DFT results

r2SCAN+rVV10 with HSE06 band edges predicts that the SiSe₂(100) (Ibam)/GaSe(0001) (P6̄m2) heterointerface has a valence offset (film less substrate) of -0.789 eV and a conduction offset (film less substrate) of 0.0870 eV.
r2SCAN+rVV10 with HSE06 band edges predicts that the Sb₂Te₃(0001) (R3̄m)/As₂S₃(010) (P2₁/c) heterointerface has a valence offset (film less substrate) of 1.32 eV and a conduction offset (film less substrate) of -1.17 eV.
r2SCAN+rVV10 with HSE06 band edges gives the BaTiO₃(010) (Amm2)/ZrOS(110) (P2₁3) heterointerface a valence offset (film less substrate) of -1.94 eV and a conduction offset (film less substrate) of -1.90 eV.
r2SCAN+rVV10 with HSE06 band edges gives the PbZrO₃(100) (Pbam)/MoS₂(0001) (P6₃/mmc) heterointerface a valence offset (film less substrate) of 0.138 eV and a conduction offset (film less substrate) of 2.23 eV.
r2SCAN+rVV10 with HSE06 band edges predicts that the Mg₃Sb₂(0001) (P3̄m1)/MoTe₂(0001) (P6₃/mmc) heterointerface has a valence offset (film less substrate) of 0.873 eV and a conduction offset (film less substrate) of 0.182 eV.
r2SCAN+rVV10 with HSE06 band edges gives the DyNiSb(100) (F4̄3m)/NdOBr(001) (P4/nmm) heterointerface (remark: 4f levels left out) a valence offset (film less substrate) of 4.12 eV and a conduction offset (film less substrate) of -0.945 eV.
r2SCAN+rVV10 with HSE06 band edges predicts that the Cu₂SiSe₃(010) (Cc)/CuGaSe₂(110) (I4̄2d) heterointerface has a valence offset (film less substrate) of 0.380 eV and a conduction offset (film less substrate) of 0.430 eV.
r2SCAN+rVV10 with HSE06 band edges predicts that the NaInSe₂(101̄4) (R3̄m)/Sb₂Se₃(100) (Pnma) heterointerface, coincidence cell 2 has a valence offset (film less substrate) of -0.169 eV and a conduction offset (film less substrate) of 0.272 eV.
r2SCAN+rVV10 with HSE06 band edges gives the NaCl(100) (Fm3̄m)/Li₂AgSb(110) (F4̄3m) heterointerface a valence offset (film less substrate) of -4.92 eV and a conduction offset (film less substrate) of 1.10 eV.
r2SCAN+rVV10 with HSE06 band edges predicts that the SrWO₄(101) (I4₁/a)/CuGaSe₂(101) (I4̄2d) heterointerface has a valence offset (film less substrate) of -3.36 eV and a conduction offset (film less substrate) of 1.22 eV.
r2SCAN+rVV10 with HSE06 band edges predicts that the KNO₃(112̄0) (R3m)/Al₂O₃(0001) (R3̄c) heterointerface has a valence offset (film less substrate) of -0.758 eV and a conduction offset (film less substrate) of -3.90 eV.
r2SCAN+rVV10 with HSE06 band edges gives the NaTlO₂(101̄4) (R3̄m)/WSe₂(0001) (P6₃/mmc) heterointerface a valence offset (film less substrate) of -0.988 eV and a conduction offset (film less substrate) of -0.577 eV.
r2SCAN+rVV10 with HSE06 band edges predicts that the Sr₃BiN(110) (Pm3̄m)/Si(100) (Fd3̄m) heterointerface, coincidence cell 3 has a valence offset (film less substrate) of 0.0820 eV and a conduction offset (film less substrate) of -0.309 eV.
r2SCAN+rVV10 with HSE06 band edges predicts that the CaTiO₃(010) (Pnma)/Cu₂ZnSnS₄(100) (I4̄) heterointerface has a valence offset (film less substrate) of -1.52 eV and a conduction offset (film less substrate) of 1.08 eV.
r2SCAN+rVV10 with HSE06 band edges gives the SrF₂(111) (Fm3̄m)/Sb₂TeSe₂(0001) (R3m) heterointerface, coincidence cell 2 a valence offset (film less substrate) of -4.53 eV and a conduction offset (film less substrate) of 4.04 eV.
r2SCAN+rVV10 with HSE06 band edges predicts that the BeS(110) (F4̄3m)/MoSe₂(0001) (P6₃/mmc) heterointerface, coincidence cell 2 has a valence offset (film less substrate) of -1.69 eV and a conduction offset (film less substrate) of 0.987 eV.
r2SCAN+rVV10 with HSE06 band edges predicts that the InAs(110) (F4̄3m)/HfO₂(100) (P4₂/nmc) heterointerface, coincidence cell 3 has a valence offset (film less substrate) of 3.02 eV and a conduction offset (film less substrate) of -2.99 eV.
r2SCAN+rVV10 with HSE06 band edges gives the Na₂PtO₂(001) (Immm)/Bi₂GeTe₄(0001) (R3̄m) heterointerface a valence offset (film less substrate) of 0.202 eV and a conduction offset (film less substrate) of 3.05 eV.
r2SCAN+rVV10 with HSE06 band edges predicts that the NdAlO₃(101̄4) (R3̄c)/LaAlO₃(112̄0) (R3̄c) heterointerface (remark: 4f levels left out) has a valence offset (film less substrate) of 0.0985 eV and a conduction offset (film less substrate) of 0.531 eV.
r2SCAN+rVV10 with HSE06 band edges predicts that the SnTe(111) (Fm3̄m)/Ga₂O₃(0001) (R3̄c) heterointerface has a valence offset (film less substrate) of 4.26 eV and a conduction offset (film less substrate) of -0.121 eV.
r2SCAN+rVV10 with HSE06 band edges predicts that the NdS₂(100) (P2₁/c)/CuInSe₂(110) (I4̄2d) heterointerface (remark: 4f levels left out) has a valence offset (film less substrate) of -0.512 eV and a conduction offset (film less substrate) of -0.237 eV.
r2SCAN+rVV10 with HSE06 band edges predicts that the LaOF(100) (P4/nmm)/CuGaS₂(101) (I4̄2d) heterointerface has a valence offset (film less substrate) of -2.42 eV and a conduction offset (film less substrate) of 1.79 eV.
r2SCAN+rVV10 with HSE06 band edges gives P42/mnm GeO2(110) on P42/mnm TiO2(110), fit 2 a valence offset (film less substrate) of -0.0885 eV and a conduction offset (film less substrate) of 0.287 eV.
r2SCAN+rVV10 with HSE06 band edges gives the CdS(0001)A (P6₃mc)/RbTmS₂(0001) (R3̄m) heterointerface, coincidence cell 3 (remark: 4f levels left out) a valence offset (film less substrate) of -0.768 eV and a conduction offset (film less substrate) of -1.76 eV.
r2SCAN+rVV10 with HSE06 band edges gives the KAlF₄(001) (P4/mbm)/SrO(100) (Fm3̄m) heterointerface a valence offset (film less substrate) of -4.83 eV and a conduction offset (film less substrate) of 0.0923 eV.
r2SCAN+rVV10 with HSE06 band edges predicts that I41/a CaMoO4(112) on Pmn21 Ag3AsS4(010) has a valence offset (film less substrate) of -2.27 eV and a conduction offset (film less substrate) of 0.965 eV.
r2SCAN+rVV10 with HSE06 band edges predicts that the Bi₂O₃(010) (P2₁/c)/WSe₂(0001) (P6₃/mmc) heterointerface has a valence offset (film less substrate) of -0.764 eV and a conduction offset (film less substrate) of 0.880 eV.
r2SCAN+rVV10 with HSE06 band edges gives the NaBr(100) (Fm3̄m)/SnF₃(100) (Fm3̄m) heterointerface a valence offset (film less substrate) of 0.937 eV and a conduction offset (film less substrate) of 2.30 eV.
r2SCAN+rVV10 with HSE06 band edges predicts that the AgGaS₂(101) (I4̄2d)/BaSnO₃(110) (Pm3̄m) heterointerface, coincidence cell 2 has a valence offset (film less substrate) of 1.70 eV and a conduction offset (film less substrate) of 1.39 eV.
r2SCAN+rVV10 with HSE06 band edges gives the Sb₂Se₃(100) (Pnma)/Bi₂In₄S₉(001) (P2₁/m) heterointerface a valence offset (film less substrate) of 0.768 eV and a conduction offset (film less substrate) of -0.196 eV.
r2SCAN+rVV10 with HSE06 band edges predicts that the BaMgF₄(010) (Cmc2₁)/LaSeF(101̄2) (P6₃/mmc) heterointerface has a valence offset (film less substrate) of -4.45 eV and a conduction offset (film less substrate) of 2.56 eV.
r2SCAN+rVV10 with HSE06 band edges gives the ZnO(112̄0) (P6₃mc)/CaF₂(110) (Fm3̄m) heterointerface, coincidence cell 3 a valence offset (film less substrate) of 2.73 eV and a conduction offset (film less substrate) of -4.24 eV.